Simulation summary

gas-phase reaction Cu(iPr-amd) → CuH + CH3CH(CH3)NC(CH3)NC(CH3)CH3, iPr-amd: N,N'-diisopropylacetamidinate; ωB97M-V//PBE0-D3(BJ) (remark: this method missed its lab check on main-group barriers; the saddle lies below the separated products); single-step activation enthalpy at 298 K: 70.2 kJ mol⁻¹
bare Ge(100), with buckled dimers (p(2×2)), surface Ge atom (bonded to 2 Ge, and to 2 O of the adsorbate; 0.7 Å below the adsorbate-free surface's top heavy atom; one of 2 alike) beside reacted O2 (split into 2 × O (on Ge)), coverage 0.78 per nm²; PBEsol ΔSCF on r2SCAN+rVV10 geometries (remark: a 3p hole stands in for the 3d one; other products may be lower); germanium 3d5/2 ionisation energy referred to the adsorbate-free surface's vacuum level after calibration against a single measured line: 34.55 eV; Ge 3d5/2 CLS relative to the substrate component: 0.73 eV